Simulation summary

S substituting for N in aluminum nitride (AlN) (charge +1, no free-carrier scattering, 1e20 defects/cm³) was studied in HSE06 (partly with r2SCAN force constants) + T-matrix and Boltzmann transport (remark: the same calculation in r2SCAN missed its lab check on dopants that give free carriers), where its mean inverse phonon lifetime at 2 THz from the defect mass difference alone equals 0.053 ns⁻¹, its mean inverse phonon lifetime at 3 THz from the defect mass difference alone equals 0.29 ns⁻¹, its mean inverse phonon lifetime at 4 THz from the defect mass difference alone equals 1.0 ns⁻¹, its mean inverse phonon lifetime at 6 THz from the defect mass difference alone equals 8.4 ns⁻¹, its mean inverse phonon lifetime at 8 THz from the defect mass difference alone equals 22 ns⁻¹ and its mean inverse phonon lifetime at 12 THz from the defect mass difference alone equals 14 ns⁻¹. A Ga atom (bonded to 4 O; 3.39 Å from the defect) at interstitial H (charge -1; as H on metal; nearest metals In at 1.8 Å, Ga at 2.1 Å, Ga at 3.1 Å, Ga at 3.4 Å and Ga at 3.7 Å) in amorphous oxide of In and Ga in the atomic ratio 1:2 was studied in DFT (r2SCAN) (remark: not checked against measurements; a learned potential made the glass; usually not the lowest form at this charge; without the cell's charged background, about 0.2 eV higher per unit of positive charge; with the core hole its sign may differ), where its Ga 1s binding energy shift without final-state effects, relative to the Ga average in the defect-free film equals -0.30 eV and its initial-state contribution to the Ga 1s binding energy shift, referenced to the same atom with no defect present equals -0.36 eV. MoOCl4 adsorbed on a full inhibitor layer of butylphosphonic acid (bound by BuPO3H2 → PC4H10O3* + ½ H2; 5.6 per nm²) on clean TiN(100) (1.78 nm² cell) was studied in transition-state theory on rev-vdW-DF2//r2SCAN+rVV10 (remark: not checked against measurements; each molecule is taken to wait as the bound ion; the adsorbed precursor is ionized, so this holds only at about one per cell; with estimated vibrations), where its molecular desorption activation energy from the local Arrhenius slope at 400 °C equals 1.04 eV, its common logarithm of k<sub>des</sub> in s⁻¹ for the molecularly adsorbed species leaving intact at 250 °C equals 6.5, its common logarithm of k<sub>des</sub> in s⁻¹ for the molecularly adsorbed species leaving intact at 400 °C equals 8.8 and its common logarithm of k<sub>des</sub> in s⁻¹ for the molecularly adsorbed species leaving intact at 550 °C equals 10.2. Cu on C's site in C (Fd-3m) was studied in hybrid DFT (HSE06), where its nearest-neighbour Cu–C distance, charge state +1 equals 1.79 Å, its off-centre displacement of the Cu atom at charge +1 equals 0.05 Å, its nearest-neighbour Cu–C distance, charge state 0 equals 1.79 Å, its off-centre displacement of the Cu atom at charge 0 equals 0.00 Å, its nearest-neighbour Cu–C distance, charge state -1 equals 1.76 Å and its off-centre displacement of the Cu atom at charge -1 equals 0.09 Å.